Compound  Space group  System  Theory  Result  measured
PbB$_2$SnO$_6$  R$\bar{3}$  -  MACE-MPA-0 (machine-learned potential)  polycrystalline shear modulus in the Voigt-Reuss-Hill approximation 46.43 GPa; Young's modulus (Voigt–Reuss–Hill average) 122.0 GPa; elastic modulus C$_{11}$ 222.0 GPa; elastic modulus C$_{12}$ 79.25 GPa; elastic modulus C$_{13}$ 79.79 GPa; elastic modulus C$_{33}$ 115.6 GPa  -
Mn3Cu3HgAl5  P4mm  -  MACE-MPA-0 (machine-learned potential)  polycrystalline shear modulus in the Voigt-Reuss-Hill approximation 34.91 GPa; Young's modulus (Voigt–Reuss–Hill average) 94.20 GPa; elastic modulus C$_{11}$ 158.6 GPa; elastic modulus C$_{12}$ 79.73 GPa; elastic modulus C$_{13}$ 101.0 GPa; elastic modulus C$_{33}$ 99.51 GPa  -
ordered PbS$_{0.5}$Se$_{0.5}$  P2/m  -  PBEsol  polycrystalline shear modulus in the Voigt-Reuss-Hill approximation 31.40 GPa; Young's modulus (Voigt–Reuss–Hill average) 79.54 GPa; Voigt-Reuss-Hill Poisson ratio ν$_{VRH}$ 0.266; aggregate compressional wave velocity V$_P$ 3.496 km s⁻¹; transverse wave speed c$_T$ in a polycrystalline solid 1.972 km s⁻¹; elastic Debye temperature θ$_D$ 217.7 K  -
ordered Ga$_{0.5}$Al$_{0.5}$Sb  R3m  -  r2SCAN+D4  polycrystalline shear modulus in the Voigt-Reuss-Hill approximation 33.79 GPa; Young's modulus (Voigt–Reuss–Hill average) 84.47 GPa; elastic modulus C$_{11}$ 107.1 GPa; elastic modulus C$_{12}$ 33.97 GPa; elastic modulus C$_{13}$ 27.73 GPa  -
body-centered cubic tantalum  -  -  SevenNet-0 (machine-learned potential)  polycrystalline shear modulus in the Voigt-Reuss-Hill approximation 10.81 GPa; Young's modulus (Voigt–Reuss–Hill average) 31.84 GPa; elastic modulus C$_{11}$ 227.3 GPa; elastic modulus C$_{12}$ 183.4 GPa; elastic modulus C$_{44}$ 6.44 GPa  shear modulus 70 GPa, Young's modulus 185.7 GPa (bcc), C11 260.23 GPa (cubic, single crystal, 298 K), C12 161 GPa (single crystal, 300 K), C44 83 GPa (single crystal)
Ga3P2As  Imm2  on the lattice of In3P2As  GFN1-xTB (tight binding)  polycrystalline shear modulus in the Voigt-Reuss-Hill approximation 25.95 GPa; Young's modulus (Voigt–Reuss–Hill average) 59.43 GPa; Voigt-Reuss-Hill Poisson ratio ν$_{VRH}$ 0.145; aggregate compressional wave velocity V$_P$ 4.199 km s⁻¹; transverse wave speed c$_T$ in a polycrystalline solid 2.706 km s⁻¹; elastic Debye temperature θ$_D$ 294.7 K  -
InPO4  I41/amd  -  MACE-MPA-0+D3(BJ) (machine-learned potential)  polycrystalline shear modulus in the Voigt-Reuss-Hill approximation 62.19 GPa; Young's modulus (Voigt–Reuss–Hill average) 165.1 GPa; elastic modulus C$_{11}$ 234.8 GPa; elastic modulus C$_{12}$ 50.80 GPa; elastic modulus C$_{13}$ 145.8 GPa; elastic modulus C$_{33}$ 436.1 GPa  -
InN  Fm-3m  on the lattice of YN  MACE-MPA-0 (machine-learned potential)  polycrystalline shear modulus in the Voigt-Reuss-Hill approximation 50.36 GPa; Young's modulus (Voigt–Reuss–Hill average) 127.3 GPa; elastic modulus C$_{11}$ 116.0 GPa; elastic modulus C$_{12}$ 77.01 GPa; elastic modulus C$_{44}$ 93.06 GPa  -